Simulation summary

PbSi2CGe2 (P3m1), (11-20) biaxial strain, ε = +1%
functional: HISS
strain energy per atom: 2.729 meV per atom
average in-plane normal stress (+ tensile, − compressive): 2.168 GPa

LuMoO4Cl (P-1), (001) biaxial strain, ε = +1%
functional: GGA-PBEsol
strain energy per atom: 1.466 meV per atom
average in-plane normal stress (+ tensile, − compressive): 1.414 GPa

CdI2-type SiS2, strained +3.6% in shear between [11-20] and [0001]
functional: r²SCAN+rVV10
strain energy per atom: 0.718 meV per atom
shear component of the stress tensor: 0.347 GPa

Mg2HgZn2Te5 (R3m), strained +2.25% in shear between [0001] and [11-20]
functional: r²SCAN
strain energy per atom: 0.694 meV per atom
shear component of the stress tensor: 0.309 GPa

Y2In2AlN5 (R-3m), +3% shear strain between [0001] and [11-20]
functional: r²SCAN
strain energy per atom: 3.232 meV per atom
shear component of the stress tensor: 2.751 GPa

Sn2As2Te5 (P-3m1), -1% biaxial strain in the (0001) plane
functional: rVV10
strain energy per atom: 1.387 meV per atom
average in-plane normal stress (+ tensile, − compressive): -0.727 GPa

Cd4HgSSe4 (R3m), +1.6% biaxial strain in the (0001) plane, other dimensions held
functional: r²SCAN
strain energy per atom: 5.249 meV per atom
average in-plane normal stress (+ tensile, − compressive): 1.801 GPa

InAlB2N4 (Pm), [001] axis strained uniaxially by -1.5%
functional: MS1
strain energy per atom: 2.616 meV per atom
applied uniaxial stress (σ > 0 for tension): -5.868 GPa